Computed values

Q: What does SOGGA11 give for W2NiB2 [Immm]?
A: The N(E) within ~0.4 eV of E_F is 0.324 states/eV per atom.

Q: What does r²SCAN give for Ir4Pb3Ge [Pmm2]?
A: The N(E) within ~0.4 eV of E_F is 0.385 states/eV per atom.